Computed values

* Ga4 Ge2 Pt3 (No. 139): r2SCAN fraction of incident solar radiation absorbed by a flat surface 29 %, −Re(ε)/Im(ε) at a wavelength of 800 nm 0.92, R(800 nm) 74 %, visible light transmission (VLT) at 10 nm film thickness 34 %, difference in %R between polarizations (λ = 800 nm) 5 points
* Ge1 Ni1 Sc1 (No. 62): r2SCAN fraction of incident solar radiation absorbed by a flat surface 50 %, −Re(ε)/Im(ε) at a wavelength of 633 nm 0.00, R(633 nm) 48 %
* Pd2 Tl1 Y1 (No. 225): r2SCAN fraction of incident solar radiation absorbed by a flat surface 34 %, −Re(ε)/Im(ε) at a wavelength of 633 nm 1.24, R(633 nm) 65 %, visible light transmission (VLT) at 10 nm film thickness 60 %, difference in %R between polarizations (λ = 633 nm) 0 points, intermediate principal plasma energy normalized to the largest 1
* Rh1 Si1 Y1 (No. 62): r2SCAN fraction of incident solar radiation absorbed by a flat surface 51 %, −Re(ε)/Im(ε) at a wavelength of 633 nm 0.00, R(633 nm) 42 %, visible light transmission (VLT) at 10 nm film thickness 28 %, difference in %R between polarizations (λ = 633 nm) 3 points, imaginary part of the interband dielectric function averaged over 800–2500 nm 27.3
* hafnium tritelluride (No. 63): r2SCAN fraction of incident solar radiation absorbed by a flat surface 49 %, −Re(ε)/Im(ε) at a wavelength of 633 nm 0.00, R(633 nm) 43 %, visible light transmission (VLT) at 10 nm film thickness 29 %
* B4 Hf1 Nb1 (No. 191): r2SCAN fraction of incident solar radiation absorbed by a flat surface 36 %, −Re(ε)/Im(ε) at a wavelength of 633 nm 0.45, R(633 nm) 62 %, difference in %R between polarizations (λ = 633 nm) 7 points, intermediate principal plasma energy normalized to the largest 1
* LiLu2Ir (Fm-3m): r2SCAN fraction of incident solar radiation absorbed by a flat surface 51 %, −Re(ε)/Im(ε) at a wavelength of 633 nm 0.00, R(633 nm) 38 %, visible light transmission (VLT) at 10 nm film thickness 42 %, difference in %R between polarizations (λ = 633 nm) 0 points, intermediate principal plasma energy normalized to the largest 1
* Y2Cu2Cd (P4/mbm): r2SCAN fraction of incident solar radiation absorbed by a flat surface 39 %, −Re(ε)/Im(ε) at a wavelength of 633 nm 0.57, R(633 nm) 59 %, visible light transmittance of a 10 nm thick film 42 %
* germanium antimonide (No. 164): r2SCAN+rVV10 fraction of incident solar radiation absorbed by a flat surface 9 %, −Re(ε)/Im(ε) at a wavelength of 633 nm 2.58, R(633 nm) 90 %, visible light transmission (VLT) at 10 nm film thickness 13 %, difference in %R between polarizations (λ = 633 nm) 1 points, imaginary part of the interband dielectric function averaged over 800–2500 nm 105.6
* SrMg3Ga (P4/nmm): r2SCAN fraction of incident solar radiation absorbed by a flat surface 33 %, −Re(ε)/Im(ε) at a wavelength of 300 nm 2.35, R(300 nm) 76 %, visible light transmission (VLT) at 10 nm film thickness 18 %
* nisbite (nickel diantimonide): r2SCAN fraction of incident solar radiation absorbed by a flat surface 39 %, −Re(ε)/Im(ε) at a wavelength of 633 nm 0.00, R(633 nm) 62 %, visible light transmission (VLT) at 10 nm film thickness 12 %, difference in %R between polarizations (λ = 633 nm) 4 points, imaginary part of the interband dielectric function averaged over 800–2500 nm 23.9
* Ge1 Li1 Mg2 (No. 225): r2SCAN fraction of incident solar radiation absorbed by a flat surface 34 %, −Re(ε)/Im(ε) at a wavelength of 250 nm 1.93, R(250 nm) 73 %, visible light transmission (VLT) at 10 nm film thickness 28 %
* zirconium tritelluride (No. 11): r2SCAN+rVV10 fraction of incident solar radiation absorbed by a flat surface 57 %, −Re(ε)/Im(ε) at a wavelength of 633 nm 0.00, R(633 nm) 40 %, visible light transmission (VLT) at 10 nm film thickness 47 %, difference in %R between polarizations (λ = 633 nm) 29 points, imaginary part of the interband dielectric function averaged over 800–2500 nm 15.1
* Cd4 Sr1 (No. 139): r2SCAN fraction of incident solar radiation absorbed by a flat surface 26 %, −Re(ε)/Im(ε) at a wavelength of 350 nm 0.65, R(350 nm) 57 %, visible light transmission (VLT) at 10 nm film thickness 47 %, difference in %R between polarizations (λ = 350 nm) 2 points
* Hg1 Li2 Na6 (No. 129): r2SCAN fraction of incident solar radiation absorbed by a flat surface 9 %, −Re(ε)/Im(ε) at a wavelength of 555 nm 5.58, R(555 nm) 89 %, visible light transmission (VLT) at 10 nm film thickness 70 %, difference in %R between polarizations (λ = 555 nm) 7 points, intermediate principal plasma energy normalized to the largest 1
* C14 SrMg2 (P63/mmc): r2SCAN fraction of incident solar radiation absorbed by a flat surface 24 %, −Re(ε)/Im(ε) at a wavelength of 633 nm 2.14, R(633 nm) 80 %, visible light transmission (VLT) at 10 nm film thickness 47 %, difference in %R between polarizations (λ = 633 nm) 4 points
* RbCo2As2 (I4/mmm): r2SCAN fraction of incident solar radiation absorbed by a flat surface 59 %, −Re(ε)/Im(ε) at a wavelength of 300 nm 0.00, R(300 nm) 30 %, visible light transmission (VLT) at 10 nm film thickness 43 %, difference in %R between polarizations (λ = 300 nm) 2 points, intermediate principal plasma energy normalized to the largest 1
* Ca2 Ge1 In2 Sr1 (No. 63): r2SCAN fraction of incident solar radiation absorbed by a flat surface 51 %, −Re(ε)/Im(ε) at a wavelength of 532 nm 0.00, R(532 nm) 48 %, visible light transmission (VLT) at 10 nm film thickness 27 %, difference in %R between polarizations (λ = 532 nm) 27 points
* yttrium monotelluride (No. 194): r2SCAN fraction of incident solar radiation absorbed by a flat surface 46 %, visible light transmission (VLT) at 200 nm film thickness 0.0 %
* BaGe5 (Imma): r2SCAN fraction of incident solar radiation absorbed by a flat surface 41 %, −Re(ε)/Im(ε) at a wavelength of 800 nm 0.00, R(800 nm) 59 %, visible light transmission (VLT) at 10 nm film thickness 18 %
* Ca8Pd7 (Pm-3m): r2SCAN fraction of incident solar radiation absorbed by a flat surface 32 %, −Re(ε)/Im(ε) at a wavelength of 800 nm 1.19, R(800 nm) 77 %, visible light transmission (VLT) at 10 nm film thickness 50 %, difference in %R between polarizations (λ = 800 nm) 0 points, intermediate principal plasma energy normalized to the largest 1
* In2 Mg1 Pd4 Si1 (No. 123): r2SCAN fraction of incident solar radiation absorbed by a flat surface 33 %, −Re(ε)/Im(ε) at a wavelength of 800 nm 1.14, R(800 nm) 74 %, visible light transmission (VLT) at 10 nm film thickness 38 %, difference in %R between polarizations (λ = 800 nm) 24 points
* Cd1 Hg1 Mg1 (No. 107): r2SCAN fraction of incident solar radiation absorbed by a flat surface 19 %, −Re(ε)/Im(ε) at a wavelength of 300 nm 3.61, R(300 nm) 84 %, visible light transmission (VLT) at 10 nm film thickness 13 %, difference in %R between polarizations (λ = 300 nm) 1 points, intermediate principal plasma energy normalized to the largest 1
* Al2 Pd2 Sr1 (No. 139): r2SCAN fraction of incident solar radiation absorbed by a flat surface 25 %, −Re(ε)/Im(ε) at a wavelength of 633 nm 1.78, R(633 nm) 78 %, visible light transmission (VLT) at 10 nm film thickness 50 %, difference in %R between polarizations (λ = 633 nm) 0 points, intermediate principal plasma energy normalized to the largest 1
* C1 Hf3 N2 (No. 164): r2SCAN fraction of incident solar radiation absorbed by a flat surface 24 %, −Re(ε)/Im(ε) at a wavelength of 800 nm 7.11, R(800 nm) 94 %, visible light transmission (VLT) at 10 nm film thickness 76 %, difference in %R between polarizations (λ = 800 nm) 0 points, intermediate principal plasma energy normalized to the largest 1
* Ag1 Ba1 Cu5 P2 (No. 123): r2SCAN+rVV10 fraction of incident solar radiation absorbed by a flat surface 51 %, −Re(ε)/Im(ε) at a wavelength of 633 nm 0.00, R(633 nm) 46 %
* As1 Na7 Pd4 (No. 123): r2SCAN fraction of incident solar radiation absorbed by a flat surface 31 %, −Re(ε)/Im(ε) at a wavelength of 633 nm 1.32, R(633 nm) 68 %, visible light transmission (VLT) at 10 nm film thickness 56 %, difference in %R between polarizations (λ = 633 nm) 4 points, intermediate principal plasma energy normalized to the largest 1
* Nb1 S1 Ta1 (No. 129): r2SCAN fraction of incident solar radiation absorbed by a flat surface 41 %, −Re(ε)/Im(ε) at a wavelength of 633 nm 0.18, R(633 nm) 56 %
* omega-tungsten diboride: r2SCAN fraction of incident solar radiation absorbed by a flat surface 39 %, −Re(ε)/Im(ε) at a wavelength of 450 nm 0.00, R(450 nm) 43 %, difference in %R between polarizations (λ = 450 nm) 11 points
* Pt3 Sb1 (No. 139): r2SCAN fraction of incident solar radiation absorbed by a flat surface 40 %, −Re(ε)/Im(ε) at a wavelength of 633 nm 0.00, R(633 nm) 62 %, visible light transmission (VLT) at 10 nm film thickness 9 %
* C1 Rh3 Y1 (No. 221): r2SCAN fraction of incident solar radiation absorbed by a flat surface 47 %, −Re(ε)/Im(ε) at a wavelength of 633 nm 0.00, R(633 nm) 51 %, visible light transmission (VLT) at 10 nm film thickness 15 %
* MgIn2 (P4/mmm): r2SCAN fraction of incident solar radiation absorbed by a flat surface 11 %, −Re(ε)/Im(ε) at a wavelength of 633 nm 2.35, R(633 nm) 89 %, visible light transmission (VLT) at 10 nm film thickness 15 %